the fragmentation of surface-bound Mo(HCl)(NH2)Cl4 into surface-bound Mo(NH2)Cl4 and HCl on the (001) face of beta-Mo2N terminated by molybdenum and nitrogen was studied in rev-vdW-DF2, where its d(Mo–Cl) at the transition state for the bond being cleaved equals 3.07 Å, its TS imaginary mode frequency with a frozen slab (absolute value) equals 79 cm^-1, its Bader charge on the adsorbate in the transition state (net) equals -1.14 e and its zero-point energy correction to the forward activation energy equals 0.00 eV.